First-principles data

r²SCAN-D4//ωB97X-D3(BJ) predicts that gaseous Ni(N(CH3)2)Cl (remark: the singlet is spin-contaminated, so the true gap may be twice this) has an energy of the singlet relative to the triplet of 35.0 kJ/mol.

HSE06 predicts that the lanthanum-vacancy pair (La_Zr–V_O) in monoclinic ZrO2 (charge -2, spin 1/2, on the O site with 3 Zr at a mean 2.09 Å, about C1 symmetry, nucleus: Zr with 6 O at 2.16 to 2.46 Å, with the most spin) has a net spin on the atom (in its Voronoi cell) of 0.451 electrons, a net s spin on the atom (in its PAW sphere) of 0.040 electrons, a net p spin on the atom (in its PAW sphere) of 0.003 electrons, a net d spin on the atom (in its PAW sphere) of 0.265 electrons and a net f spin on the atom (in its PAW sphere) of 0.001 electrons.

LAK on r²SCAN geometries gives a Zn atom (bonded to 4 O; 3.57 Å from the defect) at an O vacancy holding two H (charge 0; as one H on metal and a hydroxyl; the missing O was bonded to 2 In and 1 Ga; nearest metals Ga at 1.9 Å, In at 2.3 Å, In at 2.5 Å, Zn at 3.2 Å and Zn at 3.8 Å) in amorphous In-Ga-Zn oxide (In:Ga:Zn = 5:1:6) (remark: such values missed their lab check; a learned potential made the glass; it may ionize in a larger cell) a quadrupole coupling C_Q of ⁶⁷Zn of -19.3 MHz.

detailed balance with unit sticking on r²SCAN+rVV10//rev-vdW-DF2 predicts that PH3* on Al-terminated Ni2Al3(10-11) (remark: the same calculation in rev-vdW-DF2 missed its lab check on binding energies) has a log10 of the desorption rate constant in s⁻¹ (200 °C) of 7.6, a log10 of the desorption rate constant in s⁻¹ (300 °C) of 8.8 and a log10 of the desorption rate constant in s⁻¹ (400 °C) of 9.7.

detailed balance with unit sticking on r²SCAN+rVV10//rev-vdW-DF2 predicts that HN(CH3)2 on the Sc/Si-terminated ScSi(010) surface (c < a < b setting) (remark: the same calculation in rev-vdW-DF2 missed its lab check on binding energies) has a log10 of the desorption rate constant in s⁻¹ (200 °C) of 4.0, a log10 of the desorption rate constant in s⁻¹ (300 °C) of 6.1 and a log10 of the desorption rate constant in s⁻¹ (400 °C) of 7.5.

TASK gives In on Si's site near the interface of amorphous SiO2 on amorphous InGaZnO4 (1.4 Å into the amorphous SiO2 from interface 1, at a site bonded to 4 O) (remark: one site in one model; one charge is only metastable; the same calculation in HSE06 missed its lab check) a transition level above valence band of amorphous InGaZnO4 (+1/0) of -0.06 eV and a transition level above valence band of amorphous InGaZnO4 (0/-1) of -0.26 eV.

PW6B95-D3(BJ)//ωB97X-D3(BJ) predicts that the O-transfer channel of the gas-phase IrCl3 + N2O reaction leading to IrOCl3 + N2 (remark: the same calculation in ωB97M-V missed its lab check on activation energies; strong spin-orbit coupling is left out; a far lower saddle may exist) has an activation enthalpy at 298 K (from separated reactants, singlet path) of 86.6 kJ/mol.

HSE06-D3(BJ)//r²SCAN+rVV10 predicts that the reaction Ga(CH3)3(g) → Ga(CH3)2* + CH3* (dissociative adsorption; Ga(CH3)2 goes to the N atom and CH3 to the Al atom) at two top atoms that face each other across a trough (bare Al and bare N) on clean (10-10) surface of AlN (A = 1.23 nm² per surface cell) (remark: not checked against measurements) has a reaction energy (from the separated reactants to the product) of -2.77 eV.